[optB88-vdW//rev-vdW-DF2] the reaction Rh(C2H4)(Cp)* → Rh(C2H4)* + (Cp)* on Rh(111) (remark: the same calculation in rev-vdW-DF2 missed its lab check; DFT didn't follow the whole path): barrier height from the adsorbed reactant to the transition state = 0.11 eV
[r2SCAN+rVV10//rev-vdW-DF2] the reaction Al(CH3CH(CH2)CH3)I* → AlI* + CH3CH(CH2)CH3* on Al-terminated γ-TiAl(110) (remark: the same calculation in rev-vdW-DF2 missed its lab check; the slab's lower magnetic state isn't used): barrier height from the adsorbed reactant to the transition state = 0.46 eV
[RPBE//rev-vdW-DF2] CHCN* → CH* + CN* on Si-terminated CoSi₂(111): barrier height from the adsorbed reactant to the transition state = 1.44 eV
[RPBE//rev-vdW-DF2] loss of one O atom from adsorbed HCOOH to the Ru(0001) surface, leaving CHOH* and O*, at a CO precoverage of 9.8 per nm², A = 1.02 nm²: barrier height from the adsorbed reactant to the transition state = 1.88 eV, reverse barrier referenced to the products adsorbed separately = 1.36 eV, difference in gas-referenced transition-state energy between the covered and clean surfaces (covered − clean) = 1.08 eV
[optB88-vdW//rev-vdW-DF2] Br atom transfer from adsorbed SiBr₂I₂ to the Si-terminated (112) surface of tetragonal WSi₂, leaving SiBrI₂* (remark: the same calculation in rev-vdW-DF2 missed its lab check; an adsorbate has partly split; a pose with a barely broken bond is lower): barrier height from the adsorbed reactant to the transition state = 0.15 eV
[rev-vdW-DF2] the reaction Al(N(CH3)2)* → Al* + N(CH3)2* on Al-terminated θ-CuAl2(001) (remark: this method missed its lab check): barrier height from the adsorbed reactant to the transition state = 0.58 eV
[rev-vdW-DF2] dissociation of adsorbed SiO into adsorbed O and Si atoms on the Si-terminated (111) surface of C54-TiSi₂ (remark: this method missed its lab check): barrier height from the adsorbed reactant to the transition state = 0.32 eV, ETS − E(gas-phase reactant) = -1.96 eV
[optB88-vdW//rev-vdW-DF2] the reaction SiBr2I2* → SiBrI2* + Br* on Si-terminated hexagonal MoSi2(10-11) (remark: the same calculation in rev-vdW-DF2 missed its lab check; the surface itself rearranges): barrier height from the adsorbed reactant to the transition state = 0.45 eV, ETS − E(gas-phase reactant) = -0.36 eV
[RPBE//rev-vdW-DF2] reaction Ti(N(CH3)2)2(NH2)Cl* → Ti(N(CH3)2)2(NH)Cl* + H* on N/Ti-terminated TiN(100): barrier height from the adsorbed reactant to the transition state = 1.22 eV
[RPBE//rev-vdW-DF2] reaction SiH2Cl2* → SiH2Cl* + Cl* on Si-terminated ZrSi2(021) (axes c < a < b) (remark: DFT didn't follow the whole path; the reactant is unbound in this method, so this means little): barrier height from the adsorbed reactant to the transition state = 0.29 eV
[rev-vdW-DF2] the reaction cyclo[C(CH2CH3)(O)CHCHCHCH]* → CH3CH2C(O)CHCHCHCH* on Ni(111) (remark: this method missed its lab check): barrier height from the adsorbed reactant to the transition state = 0.53 eV
[optB88-vdW//rev-vdW-DF2] MoO₂Br₂* → MoOBr₂* + O* on Mo(110) with 8.0 × 10¹⁴ O atoms/cm² present beforehand, A = 1.12 nm² (remark: the same calculation in rev-vdW-DF2 missed its lab check on clean surfaces' barriers; the layer rearranges into a higher form than its reference, and a lower one may exist; it may split as it lands; the barrier may be far too high, as the path may not begin at the reactant's lowest pose; the saddle has no imaginary mode on a rigid slab): barrier height from the adsorbed reactant to the transition state = 0.48 eV
[rev-vdW-DF2] the reaction Ir(CO)* → Ir* + CO* on Ir(111) (remark: this method missed its lab check): barrier height from the adsorbed reactant to the transition state = 0.48 eV
[optB88-vdW//rev-vdW-DF2] the reaction Rh(acac)(CO)2* → Rh(CO)2* + acac* on Si-terminated MnP-type RhSi(011) (axes b < a < c), acac: acetylacetonate (remark: the same calculation in rev-vdW-DF2 missed its lab check): barrier height from the adsorbed reactant to the transition state = 0.05 eV, ETS − E(gas-phase reactant) = -2.87 eV
[optB88-vdW//rev-vdW-DF2] reaction AlH(Me-amd)* → Al(Me-amd)* + H* on Al/Sc-terminated Al3Sc(111), Me-amd: N,N'-dimethylacetamidinate (remark: the same calculation in rev-vdW-DF2 missed its lab check): barrier height from the adsorbed reactant to the transition state = 0.64 eV
[optB88-vdW//rev-vdW-DF2] the reaction CH2CCHC(CH2)O* → CH2C(O)CHCCH* + H* on Sc/Si-terminated ScSi(010) (axes c < a < b) (remark: the same calculation in rev-vdW-DF2 missed its lab check): barrier height from the adsorbed reactant to the transition state = 1.20 eV
[RPBE//rev-vdW-DF2] MoO₂(NH₃)Br* → MoO₂(NH₂)Br* + H* on the Mo/N-terminated β-Mo₂N(001) surface: barrier height from the adsorbed reactant to the transition state = 0.75 eV
[r2SCAN+rVV10//rev-vdW-DF2] bond scission of adsorbed CH₃N(CH₂)CHCN(CH₃)CH₃ that gives CH₃N(CH)CHCN(CH₃)CH₃* and H* on cobalt (0001) (remark: the same calculation in rev-vdW-DF2 missed its lab check): barrier height from the adsorbed reactant to the transition state = 0.58 eV
[optB88-vdW//rev-vdW-DF2] reaction Ta(N(CH3)2)3N* → Ta(N(CH3)2)3* + N* on N-terminated ε-TaN(10-11) (remark: the same calculation in rev-vdW-DF2 missed its lab check; a lower path, on which other bonds change too, may exist): barrier height from the adsorbed reactant to the transition state = 2.06 eV
[RPBE//rev-vdW-DF2] N–O bond scission of NO* to N* + O* over the Al termination of RuAl(100): barrier height from the adsorbed reactant to the transition state = 0.03 eV
[RPBE//rev-vdW-DF2] the reaction PH2* → PH* + H* on Ni/Si-terminated NiSi(111) (remark: the surface itself rearranges): barrier height from the adsorbed reactant to the transition state = 0.42 eV
[r2SCAN+rVV10//rev-vdW-DF2] reaction Co(NO)* → Co* + NO* on Co/Si-terminated CoSi(100) precovered with 15.4 Si per nm², A = 1.17 nm² (remark: the same calculation in rev-vdW-DF2 missed its lab check on clean surfaces' barriers; the surface itself rearranges; the energy of spin polarization is rev-vdW-DF2's; the program warned about an electronic state; the layer rearranges into a higher form than its reference, and a lower one may exist; the slab's lower magnetic state isn't used): barrier height from the adsorbed reactant to the transition state = 0.89 eV, difference in gas-referenced transition-state energy between the covered and clean surfaces (covered − clean) = -1.20 eV
[rev-vdW-DF2] surface reaction HCN* → CN* + H* on the Si-terminated PtSi(011) surface (axes b < a < c) (remark: this method missed its lab check; the saddle is mainly another motion than the bond's breaking): barrier height from the adsorbed reactant to the transition state = 0.80 eV, ETS − E(gas-phase reactant) = -0.36 eV
[rev-vdW-DF2] SiI₂CH₂CHCH₂* ⟶ SiICH₂CHCH₂* + I* at the Ni-terminated (100) facet of δ-phase Ni₂Si (lattice constants b < a < c) (remark: this method missed its lab check): barrier height from the adsorbed reactant to the transition state = 0.01 eV